Simulation summary

B1WC run on tetragonal RbScO2 (#129) finished: computed VBM–CBM gap = 5.09 eV
r2SCAN run on trigonal MgZnInSn (#156) finished: phonon resistivity ρph perpendicular to c at T = 300 K = 28.26 μΩ-cm, c-axis resistivity due to electron-phonon scattering at 300 K = 18.07 μΩ-cm, total EPC strength λ = 0.872, mean free path of electrons at 300 K = 5.574 nm